Calculated properties

formula  symmetry  system  method  remark  calculated widest gap in the density of states around E_F [eV]  calculated energy gap between occupied and unoccupied states [eV]  maximum spin magnetic moment on a single atom [μB]
CaMoSiO5  C2/c, no. 15  Bi_Si, substitution level 1/4  HSE06  doubtful: the run may have ended in a false, metastable or unconverged electronic or spin state  0.347  0.000  1.131